[r²SCAN] trigonal tungsten hemicarbide (P-31m), vacancy-assisted lithium migration, on the W sublattice, in a pair with one W vacancy: net Bader charge of the Li atom in the transition state = 0.84 e, Li magnetic moment at the saddle point = 0 Bohr magnetons, relaxation volume at the saddle point = -6.9 Å3, d_min(Li-C) at the TS = 2.04 Å, d_min(Li-W) at the TS = 2.62 Å
[r²SCAN] orthorhombic rhodium monosilicide (Pnma), vacancy-assisted lithium migration, Si-site species + V_Si pair, cell setting with b < a < c: Q_Bader(Li), lowest-energy state = 0.84 e, magnetic moment of Li in the lowest-energy state = 0 Bohr magnetons, relaxation volume in the lowest-energy state = -4.9 Å3, d_min(Li-Rh) in the lowest-energy configuration = 2.45 Å, d_min(Li-Si) in the lowest-energy configuration = 2.61 Å